Computed values

hydroxylated (-111) surface of monoclinic HfO₂ with 2.3 terminal and 2.3 bridging OH groups per nm², surface O atom (bonded to 3 Hf, and to Si of the adsorbate; 1.4 Å below the adsorbate-free surface's top heavy atom) beside the adsorbed product of the step O-H* + SiH3(NSi2H6) → O-SiH3* + disilazane, adsorption density 0.76 nm⁻² | r2SCAN+rVV10 (remark: the product may have lower forms) | shortest O–Hf bond 2.18 angstrom | longest O–Hf bond length 2.42 angstrom | r(O_surf–Si_ads) 1.71 angstrom
tetragonal SrTiO₃ in I4/mcm, No. 140, Mo_{Ti} center, charge -1, spin 3/2, about C4h symmetry, nucleus: Ti with 6 O at 1.88 to 1.99 Å, 3.9 Å from the atom with the most spin, mean of 6 alike | DD-PBE0 on HSE06 geometries (remark: not checked against measurements; some of the distortion may be the host's own) | nuclear quadrupole coupling constant CQ of ⁴⁷Ti -11.9 MHz
α-quartz SiO₂(0001) slab at a geminal hydroxyl coverage of 9.7 OH/nm², etch step (*O)SiF3 + SF4(g) → *OSF3 + SiF4(g) (SF4 breaking the last Si-O back bond; once the site has reacted with 1 HF), simulation box with 1.44 nm² in-plane area | HSE06-D3(BJ)//r2SCAN+rVV10 (remark: not checked against measurements) | pre-reaction adsorption energy (negative = favorable) -0.25 eV | reaction energy from separated reactants to separated products 0.50 eV | overall reaction energy at the best site identified (reactants and products both separated) -0.06 eV | ΔE_rxn from isolated reactants to adsorbed products (before desorption) 0.51 eV
h-BN, Mg_{B}-O_{N} pair, at the measured lattice, charge -1, spin 1/2, about Cs symmetry, nucleus: N with 2 B at 1.38 to 1.39 Å and 1 Mg at 1.92 Å, 3.93 Å from the atom with the most spin, mean of 2 alike | r2SCAN on HSE06 geometries (remark: in a test radical the isotropic part was over 25% off the all-electron value) | ¹⁴N Fermi contact hyperfine constant 0.95 MHz | ¹⁴N dipolar HFCC A_dip (A∥ = A_iso + 2A_dip) 0.20 MHz
(0001) surface of β-Si₃N₄ terminated by NH₂ (6.0 nm⁻²) and NH (6.0 nm⁻²), etch step (*N)2(*NH)SiF + HF(g) → (*N)2SiF2···*NH2 (HF adding across the Si-N back bond (to *NH); biaxially strained by -4%), simulation box with 1.38 nm² in-plane area | transition-state theory on RPBE//r2SCAN+rVV10 (remark: r2SCAN+rVV10 missed its lab check on barriers; a lower path may exist) | log₁₀ of the surface reaction rate constant k (s⁻¹) from the adsorbed state at 25 °C -21.6 | log₁₀ of the surface reaction rate constant k (s⁻¹) from the adsorbed state at 250 °C -7.0 | log₁₀ of the surface reaction rate constant k (s⁻¹) from the adsorbed state at 600 °C 0.8
the aqueous cleavage of the Si-O bond of Si(OSiH3)2(CH3)-OSiH3 (a cluster model of a low-k organosilicate) by HF with H3O⁺, 3 further explicit waters, etchant at 1 mol/L, its parts already together, associative path | ωB97M-V/SMD//B3LYP-D4 (remark: this method missed its lab check; in ωB97M-V/SMD it lies below a neighboring minimum, so is no barrier from that side) | Gibbs energy ΔG of transition state 2 (transfer of hydrogen) relative to the infinitely separated reactants at 25 °C 77.1 kJ/mol | G_rel of the 3rd TS (Si-O bond-breaking step, T = 25 °C, zero at isolated reactants) 56.2 kJ/mol
zinc-blende SiC, Pᵢ center, charge state +1, free-carrier scattering neglected, defect concentration 1 × 10²⁰ cm⁻³ | r2SCAN + T-matrix and Boltzmann transport (remark: this method missed its lab check on dopants that give free carriers; the defect's scattering is probably a little low; may not be converged in the phonon mesh) | lattice thermal conductivity at room temperature with a boundary scattering length of 20 nm 25.9 W/mK | lattice thermal conductivity at room temperature with a boundary scattering length of 100 nm 49.6 W/mK | lattice thermal conductivity at room temperature with a boundary scattering length of 1000 nm 77.9 W/mK
clean MgO(100), ordered monolayer of the amine C18H39N (R-NH2 → RNH2*, R = octadecyl), 3.79 molecules/nm², 1 per cell | rev-vdW-DF2 (remark: this kind of calculation missed its lab check) | film thickness from the topmost atom of the uncoated substrate to the topmost atom of the monolayer, ignoring hydrogen 16.8 angstrom
IM2 in aqueous acid hydrolysis (H₃O⁺) of the Si–N bond of the silicon nitride model cluster Si(NH₂)₂(OH)–NHSiH₃, 6 further explicit waters, etchant at 1 mol/L, associative path; at this point: adduct | ωB97M-V/SMD//B3LYP-D4 | Si–N(leaving group) Wiberg bond index 0.76 | q_IAO(central Si) 1.77 e | partial charge on the leaving nitrogen from intrinsic atomic orbital analysis -1.18 e
an O vacancy near the interface of amorphous HfO2 on monolayer WS2, 5.1 Å into the amorphous HfO2 from interface 2, at a site bonded to 3 Hf | HSE06+D3(BJ) (remark: one site in one model) | net spin moment of the cell at charge +1 1 μB | nearest Hf–Hf spacing across the vacancy for q = +1 3.56 angstrom | largest local magnetic moment by Hirshfeld analysis, on Hf, charge state +1 0.28 μB
hydroxylated (0001) surface of wurtzite ZnO with 5.6 bridging OH groups per nm², surface Zn atom (bonded to 3 O; 1.5 Å below the adsorbate-free surface's top heavy atom) beside intact adsorbed MoF6, adsorption density 0.92 nm⁻² | r2SCAN ΔSCF on r2SCAN+rVV10 geometries (remark: its lab check passed, but had no case like this; the slab has an unscreened polarization field; partly dissociated, with a bond stretched by over 18%; the slab's own field lowers the top's lines by roughly 0.2 eV against the substrate's; its calibration, in a metal, may not carry over; a bond of the surface opens) | Zn 2p3/2 core-level binding energy (CLBE, from the surface's pre-adsorption vacuum level, aligned to one measured peak) 1025.13 eV
Ga₂O₃ in the amorphous phase, O atom (bonded to 4 Ga; 2.90 Å from the defect) at an O vacancy (charge +2; the missing O was bonded to 3 Ga; nearest metals Ga at 1.6 Å, Ga at 2.1 Å, Ga at 2.2 Å, Ga at 3.1 Å and Ga at 3.3 Å) | r2SCAN (remark: not checked against measurements; a learned potential made the glass; includes a lasting rearrangement of the glass; without the cell's charged background, about 0.2 eV higher per unit of positive charge; with the core hole its sign may differ) | O 1s binding energy shift in the initial-state approximation, relative to the O mean in the pristine film 0.38 eV | initial-state ΔBE(O 1s) vs. the same atom without the defect 0.16 eV
interstitial H in amorphous In-Ti oxide (In:Ti = 5:1), 155-atom sample no. 2, Fermi level at the conduction band minimum, against ½H2 | HISS (remark: a learned potential made the glass; the activation energy is too high, to judge by measurements on In-Ga-Zn oxides) | formation energy of the most stable site plus percolation barrier for migration, charge +1 0.54 eV
GeS₂ glass, one NH3 molecule | transition-state theory on r2SCAN+rVV10 (remark: not checked against measurements; a learned potential made the glass; uncertain by an order of magnitude or more; a real film may be far more permeable; in some cells one of the path's saddles is unconfirmed, so the barrier may be too low, or a lower path may be missing, or the barrier is only a lower bound for its path, or the top is approximate, as no saddle converged) | log10 of the permeability coefficient in mol/(m·s·Pa) at infinite dilution and 200 °C, median over 5 simulation cells -15.7 | log10 of the permeability coefficient in mol/(m·s·Pa) at infinite dilution and 400 °C, median over 5 simulation cells -15.6
a single Pb adatom on graphene | transition-state theory on PBEsol with r2SCAN+rVV10's prefactor (remark: the same calculation in r2SCAN+rVV10 missed its lab check on barriers; only a scale, as the barrier is under 3 kT) | Γ_hop per path in the easiest direction at 25 °C 2.6e+11 s⁻¹ | Γ_hop per path in the easiest direction at 100 °C 2.7e+11 s⁻¹ | Γ_hop per path in the easiest direction at 250 °C 2.7e+11 s⁻¹ | Γ_hop per path in the easiest direction at 400 °C 2.8e+11 s⁻¹
Al in Fm-3m, No. 225, vacancy-mediated migration of silver, substitutional on the Al site, paired with V_Al | r2SCAN (remark: not checked against measurements) | migration energy for three-dimensional diffusion 0.76 eV | energy of the highest solute–vacancy exchange transition state above the lowest-energy solute–vacancy pair 0.56 eV | binding energy of the solute–vacancy pair (positive values mean binding) 0.10 eV